{"compound": "low-density a-InGaZnO4 model with ρ = 5.53 g·cm⁻³", "system": "In atom (bonded to 5 O at 2.08 to 2.14 Å), pristine, quenched model 2", "method": "LAK on r2SCAN geometries", "remark": "such values missed their lab check, which had only other elements; a learned potential made the glass", "¹¹⁵In NMR quadrupolar coupling parameter C_Q [MHz]": -207}